Simulation summary

The reaction SiHCl(g) + H* → SiH2Cl* (insertion in a surface bond) at a surface C atom at a step's edge on H-covered 4H-SiC(0001) with bilayer steps (2.62 nm² cell) was studied in r2SCAN+rVV10, where its d(Si-C) of the new bond, product equals 1.90 Å and its d(Si-H) of the new bond, product equals 1.46 Å.